crystal & symmetry & functional & remark & top zone-centre optical mode [cm-1] \\
\hline
trigonal BeCdSSe & P3m1 & GGA-PBEsol & without LO-TO splitting & 514 \\
hexagonal Nb₂Co₃Sn & P6₃/mmc & MACE-MPA-0 (machine-learned potential) & without LO-TO splitting & 315 \\
HfCrRuAl & F-43m & MACE-MPA-0 (machine-learned potential) & without LO-TO splitting & 295 \\
BaSrAu4 & P6/mmm & PET-OMat-S (machine-learned potential) & without LO-TO splitting & 117 \\
Hf2TiCrN4 & I-4m2 & GGA-PBEsol & without LO-TO splitting & 564 \\
rhombohedral Ir₂CoPt & R3m & r²SCAN & without LO-TO splitting & 258 \\
tetragonal Ta₃Mo₂Rh & P4/mmm & MACE-MPA-0 (machine-learned potential) & without LO-TO splitting & 236 \\
trigonal La₂Pd₆Al & P-3m1 & SevenNet-l3i5 (machine-learned potential) & without LO-TO splitting & 375 \\